Computed values

Nb2SiGeSe2 in P-4m2 / LDA (remark: doubtful: it includes the strain energy of another functional's geometry) / ΔH_mix relative to NbSiSe (P4/nmm) and NbGeSe (P4/nmm) 10.98 meV/atom